DFT results

With SevenNet-0+D3(BJ) (machine-learned potential), we obtain for C₅H₄N₂O₃S₂ (space group P-1) an energy of formation of -0.47 eV per atom. Calculations on Ni₃FeCo₂ (space group P4/mmm) with HSE06 (remark: doubtful: it includes the strain energy of another functional's geometry) yield an energy of formation of -0.10 eV per atom. With PBEsol, we obtain for W₂Hf₃C₂N₃ (space group R3m) an energy of formation of -0.92 eV per atom. Calculations on Fe14CoNi (space group I4/mmm) with PBEsol yield an energy of formation of 0.01 eV per atom. Calculations on HfAl₂BaO₆ (space group R32) with MS1 (remark: doubtful: it includes the strain energy of another functional's geometry) yield an energy of formation of -3.01 eV per atom. Calculations on Sc4AgHg2In (space group R-3m) with PBEsol yield an energy of formation of -0.47 eV per atom. With MS2, we obtain for HfGeO₄ (space group P-4m2) (remark: doubtful: it includes the strain energy of another functional's geometry) an energy of formation of -2.35 eV per atom. Calculations on ZrMnTe4 (space group P-3m1) with rev-vdW-DF2 yield an energy of formation of -0.54 eV per atom.